First-principles data

formula, case, functional, remark, "parent-crystal energy at the film's strain, referenced to the bulk monoclinic P21/c phase at zero strain [meV per cation]"
a free-standing (011) film of 8 cation layers cut from polar orthorhombic (Pca21) Hf0.5Zr0.5O2, "polar axis c, Hf and Zr in alternate planes, at +3% biaxial strain, bare, faces named by its polarization as cut", PBEsol on r2SCAN+rVV10 geometries, not checked against measurements, 122.3
a free-standing (111) film of 5 cation layers cut from cubic P-43m ZrO2, "at -6% biaxial strain, bare, held to its symmetry", PBEsol on r2SCAN+rVV10 geometries, not checked against measurements, 250.6
unsupported (101) nanosheet comprising 8 cationic layers of orthorhombic Pca21-HfO2, "polar axis ∥ c, biaxial strain ε = -3%, uncapped, P+ and P− faces as in the as-cut film", HSE06 on r2SCAN+rVV10 geometries, not checked against measurements, 160.3